DFT results

Calculations on an atomically thin sheet of NbPdTe$_2$ (P2$_1$/c) (1L nanosheet) with r2SCAN+D3(BJ) yield a mean nearest-neighbour distance of 2.690 Å, a vertical height h between the lowest and highest atoms of 4.795 Å, a cell parameter a of 6.415 Å and a lattice parameter b of 8.319 Å.
Calculations on the point defect $\mathrm{V_{Co}}$ (q = 0) in YCoIn$_5$ (P4/mmm) (calculated in a cell of 28 atoms) with HSEsol yield a density of states N(E) averaged over approximately E$_F$ ± 0.4 eV of 0.343 states/eV per atom.